CNNi₃ [Cmcm, #63] was studied in SevenNet-0 (machine-learned potential), where its enthalpy of formation equals 0.42 eV atom⁻¹.

HfO₆SiZn₂ [R3, #146] was studied in MACE-MPA-0 (machine-learned potential), where its volume equals 10.3 Å³ per atom.

Within r2SCAN, Na substituting for Ga in wolframite-type GaTaO4 [P2/c] (1 in 4) (remark: doubtful) is found to have a substitution energy E_sub of 5.22 eV.

Within r2SCAN+rVV10, ordered GeS₀.₂₅Se₀.₅Te₀.₂₅ [Pm, #6] is found to have an enthalpy of formation of -0.17 eV atom⁻¹.

Within r2SCAN, Ta_Ca in CaCo₅ [P6/mmm, #191] (1 in 6) is found to have a lattice parameter a of 4.951 Å, a lattice parameter c of 3.883 Å, an average distance from the dopant site to its 18 nearest neighbors of 2.966 Å and a per-atom volume change ΔV/V0 of -2.318 %.

Within HSE06, BrOPu(1 0 0) [P4/nmm, #129] (8.1 Å film) is found to have a maximum local spin moment of 4.331 μ_B.

V_Mo× in Fe₄MoPt [F4̄3m, #216] (24-atom cell, from the pure elements) was studied in PBEsol (remark: doubtful), where its E_form equals 3.78 eV.

La₂NiRu₃ [R3̄m, #166] was studied in r2SCAN, where its lattice parameter a equals 5.299 Å and its lattice parameter c equals 13.47 Å.

Within AM05, AgBaPbZn₂ [Imm2, #44] is found to have an electronic density of states near the Fermi level (within about 0.4 eV) of 0.471 states/eV per atom.

Within PBEsol, Al₄CuO₈Zn [F4̄3m, #216] is found to have a total magnetic moment per atom of 0.07 μ_B/atom.

ordered GaP₀.₅Sb₀.₅ [P3m1, #156] was studied in LDA (remark: doubtful: it includes the strain energy of another functional's geometry), where its enthalpy of formation equals -0.18 eV atom⁻¹.

Ru_Ni in CdI2-type NiO₂ (1 in 9) was studied in optB88-vdW, where its net μ_spin per cell equals 2 μ_B and its maximum local spin moment equals 1.299 μ_B.

Within HSE06, V_In× (next to 4 P) in ordered In₀.₇₅Ga₀.₂₅P₀.₅Sb₀.₅ [R3m, #160] (32-atom cell) is found to have an electronic density of states near the Fermi level (within about 0.4 eV) of 0.234 states/eV per atom.

Within HSE06, CoAg2Cu [Pmm2] (remark: doubtful: the run may have ended in a false, metastable or unconverged electronic or spin state) is found to have an enthalpy of formation of 0.16 eV atom⁻¹.

Within HSEsol, Hf₂Ru(1 0 1) [P4/mmm, #123] (12.3 Å film) is found to have a calculated band gap Eg of 0.00 eV.

Within PBEsol, AlLa₂O₆Y [P2₁/c, #14] (remark: doubtful) is found to have an electron effective mass of 2.06 m₀.

Pd_Co in L12 Co₃Ti (1 in 24) was studied in r2SCAN (remark: doubtful), where its electronic density of states near the Fermi level (within about 0.4 eV) equals 0.706 states/eV per atom, its spin polarization P close to the Fermi level equals -88.96 %, its net μ_spin per cell equals 21.13 μ_B and its maximum local spin moment equals 1.430 μ_B.

Au_Si in SrSi2-type BaSi₂ (1 in 16) was studied in optB86b-vdW (remark: doubtful: it includes the strain energy of another functional's geometry), where its substitution energy E_sub equals -0.81 eV.

Within PBEsol, La_Np in fluorite-type H₂Np (1 in 8) (remark: not the ground state) is found to have a lattice parameter a of 5.211 Å, an average distance from the dopant site to its 8 nearest neighbors of 2.357 Å and a per-atom volume change ΔV/V0 of 4.148 %.

A neutral Au vacancy in Pd2AuSn [P4/mmm] (32-atom cell, from the pure elements) was studied in PET-OMat-S (machine-learned potential), where its E_form equals 0.45 eV.

Within mBEEF, WMoCr [P4/nmm] (remark: doubtful: it includes the strain energy of another functional's geometry) is found to have an enthalpy of formation of 0.16 eV atom⁻¹.

Ge substituting for P in KNbP2O8 [C2/c] (1 in 8) was studied in LDA (remark: doubtful), where its calculated maximum gap around the Fermi energy equals 2.087 eV.

Within MACE-MPA-0 (machine-learned potential), P₄V [C2/m, #12] is found to have a bulk modulus B0 of 110 GPa.

Within r2SCAN, Ge₂O₆V(0 0 1) [C2/c, #15] (7.8 Å film) is found to have a surface energy of 1.40 J m-2.

Within r2SCAN+SOC, the (100) surface of Cu8Ge [I4/mmm] (15.3 Å film) (remark: doubtful: it includes the strain energy of another functional's geometry) is found to have a surface energy of 1.61 J m-2.

Within r2SCAN, Hf_V in L12 Pt₃V (1 in 8) is found to have a lattice parameter a of 3.914 Å, an average distance from the dopant site to its 12 nearest neighbors of 2.795 Å and a per-atom volume change ΔV/V0 of 1.215 %.

Within HSE12s, Cd_Mg (site 1 of 3) in Ga₂Mg₆Sr [P4/mmm, #123] (1 in 24) is found to have an electronic density of states near the Fermi level (within about 0.4 eV) of 0.340 states/eV per atom.

Within PBEsol, C₂CrN₂Ti₃ [P4mm, #99] is found to have an electronic density of states near the Fermi level (within about 0.4 eV) of 0.309 states/eV per atom and a maximum local spin moment of 1.881 μ_B.

Within HSE06, a (110) film of AgMgZr (about 12 Å thick (on the ordered crystal's own axes), with Zn for the outermost Ag) is found to have a calculated band gap Eg of 0.00 eV.

A (0001) film of Li2NiO2 (about 10 Å thick) was studied in HSE12, where its ionization energy equals 4.38 eV.

Cs2CdPb [Cmcm] was studied in PET-OMat-S (machine-learned potential), where its enthalpy of formation equals -0.19 eV atom⁻¹.

Ti_Ta (site 1 of 2) in C₇Cr₃Ta₄ [R3, #146] (1 in 8) was studied in r2SCAN+rVV10, where its electronic density of states near the Fermi level (within about 0.4 eV) equals 0.289 states/eV per atom, its spin polarization P close to the Fermi level equals 24.93 %, its net μ_spin per cell equals 14.6 μ_B and its maximum local spin moment equals 2.336 μ_B.